We ran r2SCAN on the 96 O atoms in amorphous InGaZnO4 (a-InGaZnO4) (melt-quench model no. 6, without defects) (remark: not checked against measurements; a learned potential made the glass) and found that its site-averaged initial-state O 1s core-electron binding energy (CEBE) shift in the 1 In + 2 Ga + 1 Zn coordination environment (7 sites, zero at the mean of all O) is 0.46 eV, its site-averaged initial-state O 1s core-electron binding energy (CEBE) shift in the 1 In + 1 Ga + 1 Zn coordination environment (7 sites, zero at the mean of all O) is -0.28 eV and its site-averaged initial-state O 1s core-electron binding energy (CEBE) shift in the 1 In + 1 Ga + 2 Zn coordination environment (11 sites, zero at the mean of all O) is 0.06 eV.